According to transition-state theory on r²SCAN+rVV10 (no better than guessing on published processes), the initial uptake of triethylaluminium after the inhibitor (dimethylamino)trimethylsilane (100 Pa; a full layer wherever it stays) on clean ruthenium (0001) versus OH-terminated amorphous SiO2 (4.1 OH/nm²) (precursor pressure at the surface 10 Pa) (remark: this method missed its lab check on sticking probabilities; first steps on ideal surfaces, not a film's selectivity; one patch of a glass that a learned potential made; the slab has a lower form; this approach missed its lab check on selectivity; uptake on Ru(0001) is rough; uptake on SiO2 may be too high) has a log10 of the uptake rate ratio of Ru(0001) to SiO2 at 150 °C of 13.1 and a log10 of the uptake rate ratio of Ru(0001) to SiO2 at 250 °C of 10.8.